Computed values

When an O vacancy near the interface of monoclinic ZrO2(001) on amorphous SiO2 (0.8 Å into the monoclinic ZrO2 from interface 2, at a site bonded to 2 Zr) is calculated with HSE06 (remark: one site in one model; this method missed its lab check), the optical level for charge +2 to +1, above the valence-band maximum of monoclinic ZrO₂ is 4.79 eV, the energy gained by relaxing the defect in charge state +1 from the geometry of charge state +2 is 1.00 eV, the optical level for charge +1 to +2, above the valence-band maximum of monoclinic ZrO₂ is 2.53 eV, the energy gained by relaxing the defect in charge state +2 from the geometry of charge state +1 is 1.25 eV and the ΔQ between the relaxed geometries of charge states +2 and +1 is 3.6 amu^½ Å.